LAK on r²SCAN geometries predicts that an O atom (neighbours Zn at 2.02 Å (which has 3 O), Zn at 2.09 Å (4 O), In at 2.15 Å (5 O), In at 2.18 Å (6 O); 2.74 Å from the defect) at an O vacancy (charge +1; the missing O was bonded to 1 In and 3 Zn; nearest metals Zn at 1.6 Å, Zn at 1.9 Å, In at 2.5 Å, Zn at 3.2 Å and Zn at 3.5 Å) in amorphous In-Ga-Zn oxide (In:Ga:Zn = 2:1:2) (remark: a learned potential made the glass; this form is never the stable one in HSE06) has an integrated s spin density within the atom's PAW sphere of 0.004 electrons and a n_p↑ − n_p↓ within the atomic PAW sphere of 0.029 electrons. GGA-PBEsol gives substitutional manganese in face-centered cubic Al (remark: this method missed its lab check) a relaxation volume of -10.3 Å3, a biaxial strain coefficient of the formation energy, (111) plane, tensile strain positive of 59 meV/% and a strain coefficient of the formation energy for uniaxial stress along [100], tension positive of 16 meV/%. rev-vdW-DF2 gives adsorbed CHNH on Al-terminated RuAl(100) a sum of net atomic Bader charges over the adsorbate of -1.01 e, a Δφ on adsorption at 1.07 nm² per adsorbate of -0.24 eV and an upper end of the adsorbate's harmonic vibrational spectrum of 3318 1/cm. harmonic transition-state theory on r²SCAN+rVV10//rev-vdW-DF2 predicts that the reaction HF* + O* → OH* + F* on Rh(211) (remark: the same calculation in rev-vdW-DF2 missed its lab check on barriers; the slab's lower magnetic state isn't used) has a common logarithm of the rate constant of the back reaction in s⁻¹ per site, at 300 °C and unit coverages of 5.8. HSE gives oxygen vacancy in a metal-insulator-metal structure with amorphous Al2O3 and Ru(0001) electrodes (in amorphous Al2O3, 7.1 Å from the outermost electrode layer at interface 1, site with 3 Al nearest neighbours, areal density 10.5×10¹³ cm⁻²) (remark: one site in one model; run without spin) a Bader electron transfer from the defect to the electrode of 1.14 and a d_min(Al–Al) across the vacancy of 3.35 angstrom. harmonic transition-state theory on r²SCAN+rVV10//rev-vdW-DF2 gives the dissociation of adsorbed (CH3)3CNH2 into adsorbed (CH3)3CNH and H on the N/Ti-terminated TiN(100) surface (remark: the same calculation in rev-vdW-DF2 missed its lab check on barriers) a log10 of the rate constant of the forward reaction in s⁻¹ at 200 °C of 3.1, a log10 of the rate constant of the forward reaction in s⁻¹ at 300 °C of 4.8, a log10 of the rate constant of the forward reaction in s⁻¹ at 400 °C of 5.9, a common logarithm of the rate constant of the back reaction in s⁻¹ per site, at 300 °C and unit coverages of 7.3 and a base-10 logarithm of the reactive sticking coefficient at 300 °C of -2.4. PBE0-D3(BJ)/SMD//B3LYP-D4 with no outer waters predicts that the aqueous equilibrium [Bi(H2O)8]³⁺ + C2H8N2 ⇌ [Bi(C2H8N2)(H2O)5]³⁺ + 3 H2O (ligand, in any protonation state: ethylenediamine) (remark: the same calculation in ωB97M-V/SMD missed its lab check; the method's mean absolute error on like measurements is 8.8 log units) has a log10 of the stability constant at 25 °C of 15.4. ωB97M-V//r²SCAN+rVV10 predicts that the reaction Si-H* + SiMe3(NC4H8) → Si-SiMe3* + pyrrolidine (ligand exchange on a hydrogen-ended surface) on Si(100)-(2×1) with H-Si-Si-H surface dimers (1.18 nm² slab cell) (remark: not checked against measurements) has a barrier height referenced to the adsorbed state of 1.30 eV, a transition-state energy relative to the separated reactants of 0.68 eV, a reverse activation energy from the adsorbed products of 0.95 eV and an energetic span δE, max(E_j − E_i) with state j after state i, desorption included of 1.30 eV. r²SCAN gives an In atom (bonded to 6 O; 3.56 Å from the defect) at interstitial H (charge -1; as a hydroxyl; nearest metals In at 2.7 Å, In at 2.8 Å, In at 2.8 Å, In at 2.8 Å and In at 2.9 Å) in amorphous indium zinc oxide with an atomic In:Zn ratio of 5:1 (remark: such values missed their lab check, which had only other elements; a learned potential made the glass; metals trap two of the electrons, and in HSE06 such forms are almost never as stable as charge +1; includes a lasting rearrangement of the glass) a C_Q(¹¹⁵In) of 267 MHz and an EFG asymmetry parameter η of 0.73. DD-RSH-CAM predicts that yttrium at the silicon position in Si2ON2 (Cmc21) (remark: the host's gap may be too wide; this method missed its lab check) has a (3+/0) CTL above the VBM of 1.49 eV, a (3+/0) CTL below the CBM of 6.62 eV, a (0/-) CTL above the VBM of 2.12 eV and a (0/-) CTL below the CBM of 5.98 eV. HSE predicts that a single oxygen vacancy near the interface between (100)-oriented orthorhombic Hf0.5Zr0.5O2 and the amorphous SiO2 beneath it (5.7 Å into the amorphous SiO2 from interface 1, at a site bonded to 2 Si, Fermi level at the VBM of orthorhombic Hf0.5Zr0.5O2, against O2 molecules) (remark: one site in one model; not checked against measurements) has a defect formation energy in charge state 0 of 5.41 eV. scalar-relativistic r²SCAN predicts that an isolated pair of neutral Ba and Pb atoms (lowest electronic state found, spin-unrestricted) (remark: spin-contaminated, so the true ground state's may differ) has a number of excess majority-spin electrons at a distance of 0.7 Å of 0.00 and a number of excess majority-spin electrons at a distance of 0.8 Å of 2. r²SCAN-D4//ωB97X-D3(BJ) predicts that the gas-phase dissociative ionization e⁻ + AsFBr2 → AsFBr⁺ + Br + 2 e⁻ (remark: not checked against measurements) has a thermodynamic threshold energy at 0 K of 11.48 eV. BEEF-vdW on rescaled rev-vdW-DF2 geometries gives F in place of one Si atom in the top plane of the Si-terminated hexagonal MoSi2(10-11) surface (F shifts off the site during geometry optimization) (remark: the same calculation in rev-vdW-DF2 missed its lab check on pure metals; metastable, as the impurity lies lower away from the site) a F-for-Si substitutional energy with μ(F) = E(HF, gas) − ½E(H2, gas) and μ(Si) = E(solid Si) per atom of 0.37 eV and a segregation energy relative to the equivalent site 4.5 Å below the surface (negative if this site is favored) of -3.10 eV. HSE06 on r²SCAN geometries gives Fd-3m Si_(1−x)Al_x with x = 1.85% (9.2×10²⁰ substitutional Al atoms per cm³) (periodic dopants in the neutral charge state, lattice vectors of the r2SCAN-relaxed undoped host, spin-orbit effects omitted) (remark: not checked against measurements) a doping-induced valence band edge shift (aligned at the host cores) of 0.208 eV, an unfolded spectral weight of the valence band maximum of 88 %, an Al character of the VBM of 5.0 %, a change in CBM energy due to doping, with the host atom cores as reference of 0.063 eV, a retained spectral weight at the conduction band minimum (CBM) of 99 % and an Al contribution to the conduction band minimum of 1.3 %. PBE0-D3(BJ)//ωB97X-D3(BJ) gives the homogeneous gas reaction SiBr4 + SiCl2 → SiBr3SiBrCl2 (bond insertion) a ΔH of reaction at 298 K of -169.8 kJ mol⁻¹. r²SCAN+rVV10//rev-vdW-DF2 predicts that the reaction O2* → 2 O* on Ir(111) precovered with 3.1 acac per nm² (1.61 nm² cell, acac: acetylacetonate) (remark: not checked against measurements; the layer rearranges into a lower form than its reference; an adsorbed state may be short-lived; the layer has a lower arrangement that the search missed; the search may have missed a lower arrangement of the layer) has a reaction energy relative to isolated adsorbed species, without coadsorbate interactions of -2.44 eV. r²SCAN gives hafnium at the silicon position paired with a silicon-on-nitrogen antisite defect in beta-Si3N4 (P63/m) (charge +4, Cs symmetry, local vibrational mode: the 3rd highest of 4 found about its light atoms, mostly of atoms other than the defect's Si, in a phonon gap) (remark: its lab check passed, but had no case like this; further local modes may be missing; may lie within the host's longitudinal optical band) a harmonic vibrational frequency of 773 1/cm. r²SCAN predicts that NiSi (Pnma) (MnP-type cell with c > a > b, balanced biaxial tensile strain in (010), normal direction unconstrained) (remark: not well converged with the k-mesh, so an early peak may not be real) has an average biaxial true stress at 20% equibiaxial strain of -0.90 GPa. r²SCAN predicts that an O atom (bonded to 1 In and 2 Ga; 3.24 Å from the defect) at an O vacancy (charge 0; the missing O was bonded to 1 In and 2 Ga; nearest metals Ga at 1.3 Å, Ga at 1.7 Å, In at 2.5 Å, Ga at 3.1 Å and Ga at 3.4 Å) in In-Ga-Zn oxide (amorphous, 1:4:1 metal atomic ratio) (remark: not checked against measurements; a learned potential made the glass; with the core hole its sign may differ) has an O 1s binding energy shift in the initial-state approximation, relative to the O mean in the pristine film of 0.10 eV and a ΔE_B(O 1s, initial state) with respect to the same site in the defect-free cell of 0.11 eV. r²SCAN gives oxygen at the nitrogen position paired with hydrogen in an interstitial position in alpha-GaN (charge 0, atom: O with 4 Ga at 1.92 to 2.13 Å, part of the defect) a ground-state Bader charge of O of -1.33 e. HSE predicts that Mn on Si's site in zinc-blende SiGe (F-43m) (an ordered alloy, in its lowest form at each charge) (remark: it may have changed its form; not checked against measurements) has a thermodynamic transition level (-1/-2) relative to the valence band maximum, uniaxial stress along [110] giving -1% strain, energetically preferred orientation of 0.680 eV. HSE06 on r²SCAN geometries predicts that a Zn atom (bonded to 4 O at 1.89 to 2.01 Å) (the higher in coupling of 2 such) in InGaZnO4 with an amorphous structure (defect-free, melt-quenched sample 6) (remark: such values missed their lab check; a learned potential made the glass) has a nuclear quadrupole coupling constant C_Q of ⁶⁷Zn of 29.3 MHz. rev-vdW-DF2//r²SCAN+rVV10 predicts that the reaction O-H* + Ru(C6H6)(chd) → O-Ru(chd)(C6H6·H)* (Ru(C6H6)(chd) = (benzene)(1,3-cyclohexadiene)ruthenium) on amorphous Al2O3 film surface with an areal OH density of 7.2/nm² (lateral cell area: 1.11 nm²) (remark: r2SCAN+rVV10 missed its lab check on barriers; a lower path may exist; includes a surface proton's move; one patch of a glass that a learned potential made; the slab has a lower form) has a surface reaction barrier starting from the adsorbed state of 1.98 eV.